First-principles data

A neutral In vacancy (site 1 of 3) in In5AlSb6 (space group P-4m2) (24-atom cell, from the pure elements) was studied in r2SCAN+SOC (remark: doubtful: it includes the strain energy of another functional's geometry), where its formation energy E_f equals 2.78 eV.